Calculated properties

LaCuGa4 (space group Cmcm) was studied in r2SCAN, where its atomic volume equals 18.8 Å³/atom.

Ag2AlGaS4 (space group I-4) was studied in r2SCAN, where its single-crystal elastic constant C11 equals 91.2 GPa, its single-crystal elastic constant C12 equals 60.7 GPa, its single-crystal elastic constant C13 equals 60.2 GPa, its single-crystal elastic constant C33 equals 80.2 GPa, its single-crystal elastic constant C44 equals 24.0 GPa and its single-crystal elastic constant C66 equals 32.6 GPa.

C4H2N5NaO (space group P21/c) was studied in r²SCAN+rVV10, where its bulk/shear modulus ratio equals 2.73, its longitudinal speed of sound equals 4.38 km s⁻¹, its shear wave velocity equals 2.17 km s⁻¹, its vm equals 2.44 km s⁻¹, its Debye characteristic temperature equals 306 K and its κL,min equals 0.87 W/m·K.

Within r2SCAN, AuBaCuP (space group P4/nmm) is found to have an absorption cross section per particle volume (C_abs/V) for a small sphere immersed in water, 400 to 700 nm of 21 μm²/μm³ and an absorption cross section per particle volume (C_abs/V) for a small sphere immersed in water, 700 to 1350 nm of 9.4 μm²/μm³.

Au2CuSc3 (space group P4/mmm) was studied in r2SCAN, where its single-crystal elastic constant C11 equals 152 GPa, its single-crystal elastic constant C12 equals 84.1 GPa, its single-crystal elastic constant C13 equals 90.0 GPa, its single-crystal elastic constant C33 equals 147 GPa, its single-crystal elastic constant C44 equals 55.3 GPa and its single-crystal elastic constant C66 equals 55.1 GPa.

Within r2SCAN, CuIr2Si3Sr2 (space group Amm2) is found to have an Ir 5d orbital occupancy per atom of 8.2, a band center ε_5d − EF of occupied Ir states of -3.51 eV, a Cu 3d orbital occupancy per atom of 9.8, a band center ε_3d − EF of occupied Cu states of -3.29 eV, a Si 3p orbital occupancy per atom of 3.3 and a band center ε_3p − EF of occupied Si states of -3.26 eV.

Cu4Ge3SnSr2 (space group P-4m2) was studied in r2SCAN, where its calculated VBM–CBM gap equals 0.00 eV.

Cr2Ga6Zr3 (space group Pmmn) was studied in r2SCAN, where its electronic DOS at the Fermi energy equals 0.51 per eV per atom.

Within r2SCAN, Na4Np3TiS8 (space group R-3m) is found to have an electronic DOS at the Fermi energy of 0.054 per eV per atom.

Br4MgNaTl (space group P21/m) was studied in r²SCAN+rVV10, where its Bader partial charge averaged over Na sites equals 0.89 e, its Bader partial charge averaged over Tl sites equals 0.73 e, its Bader partial charge averaged over Mg sites equals 1.68 e and its Bader partial charge averaged over Br sites equals -0.82 e.

GdH2IO2 (space group P21/m) was studied in r²SCAN+rVV10, where its b-axis hole mass mh,b equals 0.37 m_0, its mh* (7° from a) equals 1.6 m_0 and its mh* (7° from c*) equals 6.0 m_0.

Within r²SCAN+U, MgO6V3 (space group P1) is found to have an average electron effective mass of 4.70 m_0.

Ba2IrO6Ti (space group Fm-3m) was studied in HSE06, where its calculated VBM–CBM gap equals 0.00 eV.

Ca2Pd5Si3 (space group Ibam) was studied in r2SCAN, where its electronic DOS at the Fermi energy equals 0.38 per eV per atom.

Al12Ta (space group Im-3) was studied in r2SCAN, where its unscreened Drude plasma energy equals 3.69 eV, its ħω of the lowest plasmon equals 16.44 eV, its −Re(ε)/Im(ε) at a wavelength of 633 nm equals 0.47, its total solar absorptance of an opaque surface equals 27 %, its fraction of daylight transmitted by a 10-nm-thick film equals 10 % and its average imaginary part of the interband relative permittivity (800–2500 nm) equals 82.

Zn2SnSb2 (space group I4cm) was studied in r²SCAN+rVV10, where its Bader partial charge averaged over Zn sites equals 0.29 e, its Bader partial charge averaged over Sn sites equals 0.37 e and its Bader partial charge averaged over Sb sites equals -0.48 e.